Computed values

Compound & Space group & Theory & Modulus of elasticity in shear [GPa] & Tensile modulus [GPa] \\
\hline
Mo2Ge3Si & P4mm & DFT-r2SCAN & 161 & 375 \\